Simulation summary

formula & symmetry & functional & remark & result \\
\hline
LaV3O6 & P21/c & HSE06 hybrid DFT & - & largest local moment 1.55 μB; magnetisation μ_0M 0.00 T; magnetic energy difference ΔE = E_other − E_FM (lowest-energy other order) -20 meV per magnetic atom \\
monoclinic RuCu₃Si₃ & No. 11 & r2SCAN meta-GGA & the magnetic order is undecided & largest local moment 0.46 μB; magnetisation μ_0M 0.00 T; unsigned degree of spin polarisation at E_F 0.00 %; magnetic energy difference ΔE = E_other − E_FM (lowest-energy other order) -2 meV per magnetic atom \\
orthorhombic GdRuO₄ & No. 29 & r2SCAN meta-GGA & - & largest local moment 6.82 μB; magnetisation μ_0M 0.00 T; magnetic energy difference ΔE = E_other − E_FM (lowest-energy other order) -78 meV per magnetic atom \\
rhombohedral HfFeZn₂ & No. 160 & r2SCAN meta-GGA & the magnetic order is undecided & largest local moment 2.48 μB; magnetisation μ_0M 0.28 T; unsigned degree of spin polarisation at E_F 7 %; magnetic energy difference ΔE = E_other − E_FM (lowest-energy other order) 0.0 meV per magnetic atom \\
orthorhombic Cu₂MoO₄F₂ & No. 60 & r2SCAN meta-GGA & - & largest local moment 0.69 μB; magnetisation μ_0M 0.00 T; magnetic energy difference ΔE = E_other − E_FM (lowest-energy other order) -22.4 meV per magnetic atom \\
monoclinic Mn₂HfSe₄ & No. 12 & r2SCAN+rVV10 & - & largest local moment 4.24 μB; magnetisation μ_0M 0.00 T; magnetic energy difference ΔE = E_other − E_FM (lowest-energy other order) -78 meV per magnetic atom \\
triclinic AgTiF₆ & No. 2 & r2SCAN meta-GGA & - & largest local moment 0.61 μB; magnetisation μ_0M 0.00 T; magnetic energy difference ΔE = E_other − E_FM (lowest-energy other order) -5 meV per magnetic atom \\
ZrFe2Ge2 & I4/mmm & r2SCAN meta-GGA & the magnetic order is undecided & largest local moment 2.73 μB; magnetisation μ_0M 0.00 T; unsigned degree of spin polarisation at E_F 0.00 %; magnetic energy difference ΔE = E_other − E_FM (lowest-energy other order) -4 meV per magnetic atom \\